DFT results

crystal, space group, method, bulk modulus [GPa]
ordered Sn0.3Si0.7, R3m, GFN1-xTB (tight binding), 70